DFT results

When TiCuSi₂ in No. 129 is calculated with r²SCAN, the lowest optical phonon frequency at Γ (imaginary shown as negative) is 147.0 cm⁻¹.